Computed values

Within rev-vdW-DF2//r²SCAN+rVV10, the reaction Zr(NMe2)4 → C8H23N4Zr* + H* (by C-H scission; Zr(NMe2)4 = tetrakis(dimethylamido)zirconium) at a full inhibitor layer of acetic acid (bound by AcOH → C2H3O2* + ½ H2; 7.4 per nm²), less one molecule per cell, on clean W(110) surface (1.48 nm² periodic slab model) (remark: not checked against measurements; a product has no bond to the surface, and might desorb) is found to have a reaction energy before product desorption, relative to the separated reactants of 0.69 eV.

Within HSE06 on r²SCAN geometries, an In atom (neighbours O at 2.05, 2.10, 2.13, 2.15 and 2.25 Å; nearest metal Ga at 3.04 Å; 4.07 Å from the defect) at an O vacancy (charge +1; the missing O was bonded to 1 In, 1 Ga and 1 Zn; nearest metals In at 1.9 Å, Zn at 2.1 Å, Ga at 2.3 Å, In at 3.0 Å and In at 3.4 Å) in amorphous InGaZnO4 (remark: a learned potential made the glass; it may ionize in a larger cell; this form is never the stable one in HSE06) is found to have a N$_s$↑ − N$_s$↓ in the atom's PAW sphere of 0.003 electrons, an on-site p spin magnetisation within the PAW radius of 0.001 electrons and a d-orbital spin population in the atom's PAW sphere of 0.000 electrons.

Within r²SCAN+rVV10, WF$_6$ adsorbed at aminated monoclinic HfO$_2$(001) (bridging NH$_2$: 3.8 nm⁻², bridging OH: 3.8 nm⁻²) (coverage 0.95 × 10¹⁴ cm⁻², molecular state) (remark: the surface is metastable, as it has a lower form; at best metastable, as a reacted form is lower in r2SCAN+rVV10) is found to have an energy cost of deforming the surface to its adsorbed geometry of 2.15 eV, an E$_{def}$(adsorbate) of 3.56 eV, an adsorbate-slab interaction energy, excluding deformation energies of -7.12 eV and a non-local van der Waals contribution to the adsorption energy of -0.52 eV.

the (111) twin boundary in monoclinic ZrO2 was studied in r²SCAN (remark: not checked against measurements), where its work of separation into two free surfaces equals 1.72 J/m2.

the reaction Ru(CH3C(CH)C(CH2)CH3)* → Ru* + CH3C(CH)C(CH2)CH3* on Ru(10-15) was studied in optB88-vdW//rev-vdW-DF2 (remark: the same calculation in rev-vdW-DF2 missed its lab check; no saddle was found on the path), where its maximum energy along the proposed reaction path, relative to the adsorbed reactant equals 0.64 eV.

Within PBE0-D3(BJ)/SMD//B3LYP-D4, the aqueous cleavage of the Ge-O bond of GeH(GeH3)2-OH (a cluster model of germanium) by HF2⁻ (3 additional explicit water molecules, 1 M etchant, associative mechanism) (remark: this method missed its lab check) is found to have a Gibbs free energy of the reactant complex relative to the separated reactants at 25 °C of 19.0 kJ/mol, a relative Gibbs free energy of TS1 (Ge-F bond forming and 2 H transfers, 25 °C, separated reactants set to zero) of 48.4 kJ/mol, a Gibbs free energy of the first intermediate (adduct) relative to the separated reactants at 25 °C of 43.0 kJ/mol, a G(TS2, 2 H transfers) − G(separated reactants) at 25 °C of 52.9 kJ/mol, a relative Gibbs energy of the adduct INT2 (25 °C, separated reactants as zero) of 30.0 kJ/mol and a G$_{rel}$ of the product complex (25 °C, reference: infinitely separated reactants) of 22.0 kJ/mol.

Within LDA on r²SCAN+rVV10 geometries, wurtzite AlN with O replacing N at the 180° domain wall on (21$\bar{3}$0) (defect of charge +1, one per 81 Å² of domain wall, -2% biaxial strain at right angles to the polar axis, IDB* advancing by moving its pre-existing kinks (one every 2½ cells)) (remark: not checked against measurements; uncorrected for its images' field, which can attract the wall) is found to have an easier-direction activation barrier for a domain-wall step across the defect of 1.041 eV, a barrier to the wall stepping through the defect in the less favourable direction of 1.045 eV, an overall energy barrier for the domain wall to pass the defect, easier direction of 1.367 eV and a ΔE$_{barrier}$ for the DW to pass the defect, overall, harder direction of 1.410 eV.

Within PBE0-D3(BJ), the gas-phase reaction SiMe3(iPr) → SiMe3 + iPr is found to have a ΔH$_{diss}$(298 K) of the bond of 333.4 kJ/mol and a ΔrS(298 K, 1 bar) of 193 J/(mol K).